DFT results

β-Ga2O3/β-Al0.25Ga1.75O3 grown on β-Al1.25Ga0.75O3(010); a dielectric-dependent hybrid with spin–orbit coupling (remark: this method failed a lab check: barrier for holes); barrier height for holes going from β-Ga2O3 to β-Al0.25Ga1.75O3 -0.020 eV
bilayer with ZrS2 on top of SnSe; r2SCAN+rVV10 with HSE06 band edges (remark: unreliable, as it has next to no gap; this method failed a lab check: barrier for holes); barrier height for holes going from SnSe to ZrS2 1.708 eV
In(101) on top of LaB6(111); r2SCAN+rVV10; work of separation 0.95 J/m2; work of adhesion (lesser of the work of separation and twice the metal surface energy) 0.95 J/m2; angle of contact 34 degrees; vertical distance across the interface 2.43 angstrom
Pm-3m ZrRh3(100) on P-3m1 SrZn2P2(10-11); r2SCAN+rVV10 with HSE06 band edges (remark: this method failed a lab check: a barrier's change between two metals on one substrate); electron injection barrier 0.53 eV; hole injection barrier 0.92 eV
Pm-3m KMgH3(110) on R-3m CuInO2(11-20); r2SCAN+rVV10; work of separation 1.55 J/m2; shortest interatomic distance across the interface 1.87 angstrom; interfacial dipole energy 0.41 eV
C incorporated on As or P sites at the In0.5Ga0.5P/GaAs(001) heterojunction interface, 1.56×10¹⁴/cm²; r²SCAN; E(solute at interface) − E(solute in bulk GaAs) -0.01 eV; E(solute at interface) − E(solute in bulk In0.5Ga0.5P) -0.20 eV; partitioning energy (bulk In0.5Ga0.5P minus bulk GaAs) 0.19 eV
Cr3Ge on AlSb(001); r2SCAN with HSE06 band edges (remark: this method failed its lab check); electron injection barrier 1.36 eV; hole injection barrier 0.21 eV
WC on diamond(111); r²SCAN; energy per unit interface area 4.83 J/m2